Computed values

The band of the O-H stretch of OH bonded to Si (mixed with the O-H stretch of weakly hydrogen-bonded OH bonded to Si; one mode per cell) at the reacting site after the step O-SiMe3* + AlMe3 → O-AlMe2* + SiMe4 (earlier: SiMe3(NMe2) binds at O-H and loses NMe2 as HNMe2) on low-cristobalite SiO$_{2}$(101) (single-silanol coverage: 4.9 nm⁻²) (1.6 nm² supercell) was studied in r²SCAN+rVV10 (remark: such values missed their lab check in r2SCAN+rVV10; the product may have lower forms; rough for a hydrogen-bonded group), where its band position with Morse anharmonic correction equals 3588 cm^-1. The band of the antisymmetric N-H stretch of hydrogen-bonded NH2 bonded to Si (one mode per cell) at the reacting site before the step N-H* + HfCl4 → N-HfCl3* + HCl on amorphous Si3N4 with 4.3 NH2 and 4.3 NH per nm² (1.2 nm² cell) was studied in r²SCAN+rVV10 (remark: such values missed their lab check in r2SCAN+rVV10; one small patch, and a learned potential made the glass; rough for a hydrogen-bonded group), where its band position with Morse anharmonic correction equals 3483 cm^-1.